CoMoS2Se2 (Cm, No. 8), 2D sheet, 2 layers by DFT (PBE) -> density of states within about 0.2 eV of the Fermi energy 0.755 states/eV per atom
GeSi2 (Cm, No. 8) by GFN1-xTB (tight binding) -> theoretical largest energy gap near the Fermi level 0.293 eV, theoretical HOMO-LUMO energy gap ΔEHL 0.293 eV
HfO3Sn (R-3, No. 148), 2D sheet, 2 layers by r²SCAN+rVV10 -> ionization energy 5.24 eV
TaNb3AsP3 (Pmm2), neutral Nb vacancy (next to 4 As and 2 P), 32-atom cell by DFT (PBEsol) -> avg. 1NN radial relaxation around the defect (+ outward, − inward) -0.082 Å, max. displacement of host atoms 0.095 Å